Calculations on GaC₄N₂H₄Cl₃ in C2/c with HSE06 yield a calculated lowest direct bandgap of 4.51 eV and a bandgap calculated with spin–orbit coupling (SOC) of 4.50 eV.
With r2SCAN + spin-orbit coupling, we obtain for YAlS₃ in Ama2 a spin splitting ΔEVB of 2 meV and a spin splitting of the conduction band of 0.00 meV.
Calculations on RbSc(AsO₄)F in Pna2₁ with r2SCAN yield an electron effective mass m* of 0.69 m0.
Calculations on Ba5Si4 in C2/m with r2SCAN yield a real part of the dielectric function at 633 nm of 6.3 and an ε″(633 nm) of 13.
With r2SCAN, we obtain for Sc₈As₃PTe₄ in R-3m an EFG tensor eigenvalue Vzz for As of -0.33 ×10²¹ V/m², an EFG asymmetry parameter η at the As site of 0.38, an abs(CQ) for As of 2.51 MHz, a highest NQR transition frequency for As of 1.28 MHz, an EFG tensor eigenvalue Vzz for P of 0.14 ×10²¹ V/m² and an EFG asymmetry parameter η at the P site of 0.00.
With r2SCAN+rVV10, we obtain for BiIn₂Se₄ in Imma a C44 of 11.9 GPa, a C55 of 7.8 GPa and a C66 of 7.0 GPa.
Calculations on Zr₂CuAs₃ in P-4m2 with r2SCAN yield a calculated energy band gap of 0.0 eV.
Calculations on ZrCo₂Ni in P4/mmm with r2SCAN yield a saturation magnetisation μ_0M_s of 0.40 T and a spin polarization at EF of -88 %.